## diamond cubic elemental silicon (Fd-3m), Be substitutional (Be(Si)), charge -1, spin 1/2, about C3v symmetry, nucleus: Si with 4 Si at 2.36 Å, 7.6 Å from the atom with the most spin, mean of 3 alike
DD-PBE0 on HSE06 geometries results
remark: probably depends on the cell's size
atomic spin population (Voronoi partitioning): 0.009 electrons